First-principles data

Within PBE+D3(BJ), Nb$_{2}$O$_{5}$ (P2$_{1}$/m) is found to have a first-shell ⟨d⟩ at the Nb site of 1.873 Å.